Simulation summary

Calculations on Heusler HfPd2Sn [Fm-3m] (on the lattice of TiPd2Sn) with r²SCAN yield a DOS within ~0.2 eV of E_F of 0.359 states/eV per atom and an average band velocity magnitude at E_F of 5.860 10⁵ m/s.